First-principles data

orthorhombic perovskite O$_3$ScY; SevenNet-0 (machine-learned potential); V/N 12.6 Å³/atom
tetragonal Fe$_3$Ni$_3$Pt$_2$ [P-4m2]; DFT-PBE; D(E) averaged from about 0.2 eV below to about 0.2 eV above E$_F$ 0.959 states/eV per atom; spin polarization near E$_F$ -61.32 %; largest local magnetic moment (spin contribution) 2.890 μB